Computed values

3C-SiC (space group No. 216), point defect Cu_C, q = +3, off-site relaxation to a geometry resembling Cu_i + neighboring vacancy; DFT (r2SCAN); Cu displacement from the ideal lattice site 1.34 Å
BN (space group F-43m), Cu on B's site, charge -2; DFT (r2SCAN); Cu displacement from the ideal lattice site 0.00 Å